Calculated properties

## Si(001)-2×1 with all other surface sites capped by H, band of the Si-H stretch of SiH bonded to Ge and two Si (one mode per cell) at the reacting site after the step SiH4(g) → SiH3* + H* (at the two atoms of one dimer (bare Si and bare Ge)), 2.4 nm² supercell
DFT-PBEsol results
remark: the product may have lower forms
average length of the bonds undergoing the stretching vibration: 1.506 angstrom

## gaseous TeMe(NHMe), name: methyl(methylamido)tellurium
ωB97M-V without VV10//ωB97X-D3(BJ) results
remark: not checked against measurements
isotropic static electronic polarizability: 11.4 Å³

## gaseous CoH2Cl, name: chlorodihydridocobalt
ωB97M-V//ωB97X-D3(BJ) results
remark: a ground state's spin is unsure; a species has a lower, rearranged form
spin multiplicity of the ground state: 1

## amorphous Al2O3 surface bearing 7.2 OH groups per nm², reaction O-H* + HfCl4 → O-HfCl3* + HCl at a full inhibitor layer of butylphosphonic acid (bound by BuPO3H2 + OH* → PC4H10O3* + H2O; 5.4 per nm²), less one molecule per cell,, 1.11 nm² surface unit cell
rev-vdW-DF2//r2SCAN+rVV10 results
remark: not checked against measurements; one patch of a glass that a learned potential made; the reference layer relaxed to a lower form; the slab has a lower form
E(separated products) − E(separated reactants): 0.48 eV